We ran revTPSS on CsRbPtI6 in F-43m and found that its me* is 0.40 mₑ.

When W₂MoS₄Se₂ in Cm, #8 is calculated with GFN1-xTB (tight binding), the me* is 0.95 mₑ.

We ran DFT-PBE on InGaAl₂N₄ in P3m1, #156 (+1% biaxial strain in the (0001) plane) and found that its me* is 0.18 mₑ.

When Y₂ZrO₅ in Cmcm, #63 is calculated with DFT-PBEsol, the me* is 0.53 mₑ.

When Sr₂ZnN₂ in I4/mmm, #139 is calculated with GLLB-SC, the me* is 0.43 mₑ.

We ran DFT-PBEsol on TiSi₂C₃ in P3m1, #156 (-3% biaxial strain in the (0001) plane) and found that its me* is 0.65 mₑ.

We ran PBE+D3(BJ) on cubic trilithium bismuthide (-2.25% uniaxial strain along [111], other dimensions held) (remark: doubtful: the gap is so narrow that the bands may be inverted) and found that its me* is 0.35 mₑ.

When BeSc₂P₂S in P-6m2, #187 is calculated with DFT-PBE, the me* is 0.62 mₑ.

When WMoSe₄ in P-6m2, #187 is calculated with DFT (LDA), the me* is 0.47 mₑ.

We ran DFT-r2SCAN on YScAl₄N₆ in Cm, #8 (on the lattice of YScGa4N6) and found that its me* is 0.86 mₑ.

We ran DFT-PBE on HfWO₅ in I4mm, #107 and found that its me* is 0.46 mₑ.

When fluorite hafnium(IV) oxide (at 6 GPa) is calculated with DFT-PBEsol, the me* is 0.80 mₑ.

We ran AM05+U on HfSnS4 in Pc and found that its me* is 0.55 mₑ.

When Cs₂PbSnI₆ in P4/m, #83 (-3% biaxial strain in the (001) plane, other dimensions held) is calculated with DFT-PBEsol, the me* is 0.11 mₑ.

We ran DFT-PBE on lithium bismuthate in R-3c, #167 and found that its me* is 0.47 mₑ.

When SnGeS₃Se in P1, #1 is calculated with rSCAN, the me* is 0.38 mₑ.

We ran DFT-r2SCAN on Pb₄SSeTe₂ in Pmm2, #25 (remark: doubtful) and found that its me* is 0.18 mₑ.

When a sheet of HfZrS4 is calculated with DFT-r2SCAN (remark: doubtful), the me* is 0.53 mₑ.

We ran DFT-r2SCAN on ScCu₂GaO₄ in P-3m1, #164 and found that its me* is 0.50 mₑ.

We ran DFT-PBEsol on YAl₃O₆ in R3, #146 (+2.4% uniaxial strain along [0001]) and found that its me* is 0.41 mₑ.

We ran DFT (LDA) on Al₆P₅As in P3m1, #156 and found that its me* is 0.31 mₑ.

When TiSi5N8 in I-4 (at 3 GPa) is calculated with GFN1-xTB (tight binding), the me* is 3.77 mₑ.

When Hf₃Zr₂S₁₀ in P-3m1, #164 is calculated with PBE+D3(BJ), the me* is 0.66 mₑ.

We ran DFT-r2SCAN on α-tellurium(IV) oxide and found that its me* is 1.00 mₑ.

We ran optB88-vdW on Pb2SnHfO6 in P4/mmm and found that its me* is 0.29 mₑ.

We ran DFT (LDA) on AlB₇N₈ in Cm, #8 (at 1 GPa) (remark: doubtful) and found that its me* is 1.02 mₑ.

When Hf5SiN8 in F-43m is calculated with DFT-r2SCAN, the me* is 0.31 mₑ.

We ran LAK on Cd₅HgS₅Se in P3m1, #156 and found that its me* is 0.16 mₑ.

When Y3CCl5 in P-62m is calculated with rSCAN, the me* is 0.48 mₑ.

When GeSi₃C₄ in P3m1, #156 (-0.75% uniaxial strain along [0001]) is calculated with WC, the me* is 0.35 mₑ.

When AlB₅N₆ in R3, #146 is calculated with DFT-PBEsol, the me* is 0.45 mₑ.

When ScTlSeTe in R3m, #160 is calculated with DFT-PBE (remark: doubtful), the me* is 0.98 mₑ.